{"formula": "β-Si3N4(0001) with 6.0 NH2 and 6.0 NH per nm²", "case": "etch step (*N)2Si(OH)2 + HCOOH(g) → (*N)Si(OCHO)(OH)2 + *NH (HCOOH breaking the Si-N back bond; once the site has reacted with 1 H2O; the site also has a dative bond to *NH2), 1.50 nm² cell", "xc": "r²SCAN+rVV10", "q_Bader(N, reacting atom) at the TS [e]": -2.24, "q_Bader(Si, reacting atom) at the TS [e]": 3.25, "q_Bader(H, reacting atom) at the TS [e]": 0.56}